DFT results

* hexagonal Os (P63/mmc), shear plane (0001), shear direction [1-100], remaining stresses zero: r2SCAN small-strain shear modulus 277 GPa
* cubic AlSb (F-43m), shear plane (111), shear direction [1-10], remaining stresses zero: r2SCAN small-strain shear modulus 26.9 GPa
* trigonal SnS2 (P-3m1), 1T polytype, shearing of (0001) planes in the [2-1-10] direction, other stresses allowed to relax: r²SCAN+rVV10 (remark: the indices depend on the axes' setting, which may be turned 180° about c from the usual one) small-strain shear modulus 9.7 GPa
* hexagonal ZnS (P63mc), hexagonal wurtzite, shear plane (0001), shear direction [1-100], cell otherwise free to deform: r2SCAN small-strain shear modulus 29.6 GPa
* cubic Ag (Fm-3m), shear plane (111), shear direction [1-10], remaining stresses zero: r2SCAN small-strain shear modulus 18.4 GPa